Tb3WO6(BO3) in No. 173 was studied in r2SCAN, where its one-dimensional rms displacement of Tb atoms at 0 K equals 0.031 Å, its one-dimensional rms displacement of W atoms at 0 K equals 0.026 Å, its one-dimensional rms displacement of B atoms at 0 K equals 0.051 Å and its one-dimensional rms displacement of O atoms at 0 K equals 0.055 Å.

Within r2SCAN, CoU2S5 (cobalt uranium sulfide) in No. 15 is found to have an averaged Co self-IFC of 95 N/m, an averaged U self-IFC of 144 N/m and an averaged S self-IFC of 109 N/m.

ZnNiP2O7 in No. 2 was studied in r2SCAN+U, where its average Zn vibrational frequency ω_av equals 160 1/cm, its average Ni vibrational frequency ω_av equals 215 1/cm, its average P vibrational frequency ω_av equals 646 1/cm and its average O vibrational frequency ω_av equals 534 1/cm.

Within r2SCAN with spin–orbit coupling, CB electrons in ordered ZnTe0.2Se0.8 in No. 160 (remark: The undoped crystal's own electrons and holes change the coefficient by 10 μV/K or more up to 10¹⁸ per cm³ at 900 K, and the second set's often at heavier doping and lower temperature too. Those values hang on the gap, and on giving electrons and holes the same relaxation time. r2SCAN usually makes a gap too narrow. HSE06 gives these bands a gap of 1.17 eV) is found to have a thermoelectric power at 600 K and a carrier density of 1e+18 cm⁻³ of -320 μV K⁻¹, a thermoelectric power at 600 K and a carrier density of 1e+19 cm⁻³ of -144 μV K⁻¹ and a thermoelectric power at 600 K and a carrier density of 1e+20 cm⁻³ of -45 μV K⁻¹.

Within HSE06, KNdPdO3 (potassium neodymium palladium oxide) in No. 12 is found to have a high-frequency dielectric constant of 4.37, an optical refractive index of 2.09, a birefringence of 0.328, a sub-bandgap reflectance of 0.125 and a clamped-ion polarisability of 11.8 Å³ per formula unit.

SrGa2As2 in P2/m was studied in HSE06 with spin–orbit coupling, where its conductivity-to-relaxation-time ratio (undoped, most conductive direction, 600 K) equals 0.0012 ×10¹⁸ per Ω m s, its conductivity-to-relaxation-time ratio (undoped, most conductive direction, 900 K) equals 0.037 ×10¹⁸ per Ω m s, its second-largest principal value of intrinsic σ/τ at 600 K equals 0.0011 ×10¹⁸ per Ω m s, its second-largest principal value of intrinsic σ/τ at 900 K equals 0.030 ×10¹⁸ per Ω m s, its undoped σ/τ along the least conducting axis at 600 K equals 0.00036 ×10¹⁸ per Ω m s and its undoped σ/τ along the least conducting axis at 900 K equals 0.0096 ×10¹⁸ per Ω m s.

W2CoB2 (tungsten cobalt boride) in No. 71 was studied in PBEsol with spin–orbit coupling, where its TCR at room temperature equals 0.43 % per K, its 77 K resistivity equals 1.9 uOhm cm, its resistivity of a 8 nm nanowire along the most favorable of the three axes at room temperature equals 25 uOhm cm, its current-weighted electron mean free path at room temperature equals 6.1 nm, its Drude relaxation time at room temperature equals 15 fs and its electronic thermal conductivity from the Wiedemann–Franz law at room temperature equals 37 W/(m K).

Within r2SCAN with spin–orbit coupling, CaMgGe (calcium magnesium germanide) in No. 189 (remark: The undoped crystal's own electrons and holes change the coefficient by 10 μV/K or more up to 10¹⁸ per cm³ at 300 K, up to 10¹⁹ at 600 K and up to 10²⁰ at 900 K, and the second set's often at heavier doping and lower temperature too. Those values, of which some even have their sign reversed, hang on the gap, and on giving electrons and holes the same relaxation time. r2SCAN usually makes a gap too narrow. HSE06 gives these bands a gap of 0.24 eV) is found to have an intrinsic carrier density at room temperature of 5e+17 per cm³, an intrinsic carrier density at 600 K of 3.8e+18 per cm³ and an intrinsic carrier density at 900 K of 1.3e+19 per cm³.

The Pt 4f photoelectron line of Y5Pt2In4 intermetallic in No. 55 (reference: platinum, in space group 225) was studied in r2SCAN, where its core-electron binding energy (CEBE) measured from the Fermi level equals 71.92 eV, its XPS binding energy shift equals 0.85 eV, its initial-state core-level shift equals 0.10 eV and its final-state contribution to the core-level shift equals 0.75 eV.

Within HSE06 with spin–orbit coupling, rocksalt YSb in No. 225 is found to have a thermopower of the undoped material at room temperature assuming DOS-proportional scattering of -4 μV K⁻¹, a thermopower of the undoped material at 600 K assuming DOS-proportional scattering of -7 μV K⁻¹ and a thermopower of the undoped material at 900 K assuming DOS-proportional scattering of -9 μV K⁻¹.

Within r2SCAN, Th in No. 225 is found to have a critical temperature T_c (Coulomb pseudopotential μ* = 0.10) of 2.4 K and a critical temperature T_c (Coulomb pseudopotential μ* = 0.16) of 1.1 K.

NaSi2N3 in No. 36 (for T = 300 K) was studied in r2SCAN, where its lattice thermal conductivity κ_L in the a direction equals 34 W/(m K), its lattice thermal conductivity along the b axis equals 40 W/(m K) and its phonon thermal conductivity parallel to c equals 42 W/(m K).